Task: estimate the GGA-PBE result for SrCaC2H4O6Cl2 in Cm (remark: doubtful: it includes the strain energy of another functional's geometry).
Answer: energy of mixing from CaCH2O3Cl and SrCH2O3Cl in the C2/m structure 1.324 meV/atom